orthorhombic strontium copper oxide (Sr3Cu2O5) (#71), (110) slab, a half-occupied layer of O termination above Sr3Cu2O3, from the bulk band edges; r²SCAN; electron affinity 3.56 eV
B2 cesium iodide, (211) slab, a half-occupied layer of CsI termination above CsI, from the bulk band edges; r2SCAN+rVV10; electron affinity 0.93 eV; vs experiment: CsI (Pm-3m): electron affinity = 0.1 eV
triclinic C28H28Cu2I2N6S2 (#2), (001) slab, 2 H (out of CH2) termination above a half-occupied layer of H, N, C, C, C, S (out of HS) and CH, from the bulk band edges; r2SCAN+rVV10; electron affinity 2.87 eV
orthorhombic MgSi2B12 (#62), (001) slab, MgB6 termination above Si, from the bulk band edges; HSE; electron affinity 2.98 eV
orthorhombic LiZn(CO3)(OH) (#31), (100) slab, LiZn(CO3)(OH) termination above LiZn(CO3)(OH), from the bulk band edges; HSE; electron affinity 1.86 eV
monoclinic LaSiP3 (#14), (102) slab, La termination above P, from the bulk band edges; HSE; electron affinity 3.49 eV
tetragonal B2CS (#122), (102) slab, B termination above B2C2S2, from the bulk band edges; r²SCAN; electron affinity 3.91 eV
monoclinic copper nickel chromium oxide (CuNiCr2O8) (#12), (110) slab, O termination above Cr and 3 O, from the bulk band edges; r2SCAN+U; electron affinity 7.74 eV
rhombohedral calcium nickel manganese oxide (Ca3NiMnO6) (#167), (10-11) slab, O termination above CaNi, from the bulk band edges; HSE; electron affinity 1.60 eV
antifluorite lithium selenide (#225), (331) slab, Li termination above Se, from the bulk band edges; r²SCAN; electron affinity 1.82 eV
BiCoSeO6 (P-31c), (10-10) surface, ending in half a plane of Bi2O4 over CoSe, from the bulk band edges; HSE; electron affinity 4.07 eV
SrGaSbO (P63mc), (10-10) surface, ending in half a plane of Ga2O2 over SrSb, from the bulk band edges; r²SCAN; electron affinity 2.36 eV
monoclinic trivanadium heptoxide (V3O7) (#15), (100) slab, O termination above O and VO, from the bulk band edges; HSE; electron affinity 5.39 eV
orthorhombic In5As3S3 (#25), (110) slab, a half-occupied layer of In termination above S, from the bulk band edges; HSE; electron affinity 4.67 eV
monoclinic lanthanum copper magnesium sulfide (LaCuMgS3) (#11), (100) slab, S termination above Mg, from the bulk band edges; HSE; electron affinity 4.34 eV
orthorhombic Ba3AlO4F (#62), (100) slab, O (out of OF) termination above F (out of OF), 2 Ba, Al, 2 O, Ba, O, O, Ba, 2 O, Al, 2 Ba, OF, OF and 2 Ba, from the bulk band edges; HSE; electron affinity -0.36 eV
hexagonal Li3P (P63/mmc), (0001) surface, ending in Li over LiP, from the bulk band edges; r²SCAN; electron affinity 1.98 eV
rhombohedral lanthanum cobalt manganite (La2CoMnO6) (#148), (10-14) slab, O termination above O and La2CoMnO2, from the bulk band edges; HSE; electron affinity 3.73 eV
orthorhombic Pb6CdTeO10 (#20), (011) slab, O (out of CdO) termination above 2 Pb (out of Pb2O2), 2 O (out of Pb2O2), PbO, Cd (out of CdO) and O, from the bulk band edges; HSE; electron affinity 2.93 eV
orthorhombic selenium dioxide (SeO2) (#19), (001) slab, O termination above Se, from the bulk band edges; HSE; electron affinity 4.48 eV
orthorhombic MgB2C2 (#58), (110) slab, B termination above C and B, from the bulk band edges; HSE; electron affinity 1.87 eV
tetragonal barium calcium tungstate (Ba2CaWO6) (#87), (001) slab, a half-occupied layer of Ba termination above O, from the bulk band edges; r²SCAN; electron affinity 0.88 eV
trigonal strontium zinc nickel fluoride (SrZnNiF6) (#163), (10-11) slab, F (out of SrF2) termination above Zn, F, F, F and Ni, from the bulk band edges; HSE; electron affinity 2.05 eV
tetragonal MgGa2GeN4 (#121), (110) slab, N termination above 2 Ga, from the bulk band edges; r²SCAN; electron affinity 3.87 eV
orthorhombic SrGa2B2O7 (#63), (110) slab, O termination above GaO2, from the bulk band edges; r²SCAN; electron affinity 2.19 eV
Cu2HgSiSeS3 (Cm), (110) surface, ending in half a plane of Hg over S, from the bulk band edges; HSE; electron affinity 4.23 eV
monoclinic titanium vanadium oxide (TiVO4) (#12), (001) slab, O termination above O and Ti, from the bulk band edges; HSE; electron affinity 4.27 eV
Ba3BPS7 (Pnma), (102) surface, ending in 2 S over Ba2S2, from the bulk band edges; HSE; electron affinity 2.17 eV
tetragonal tantalum vanadium oxide (Ta9VO25) (#82), (120) slab, O termination above O, O and O, from the bulk band edges; HSE; electron affinity 4.80 eV
tetragonal ordered Mg0.5Zn0.5Se (#122), (102) slab, MgZnSe2 termination above MgZnSe2, from the bulk band edges; r2SCAN+rVV10; electron affinity 3.63 eV
monoclinic gallium(III) telluride (Ga2Te3) (#9), (010) slab, GaTe2 termination above Te, from the bulk band edges; HSE; electron affinity 3.82 eV
orthorhombic YNbO2(SeO3)2 (#64), (010) slab, a half-occupied layer of O termination above O, from the bulk band edges; r²SCAN; electron affinity 4.31 eV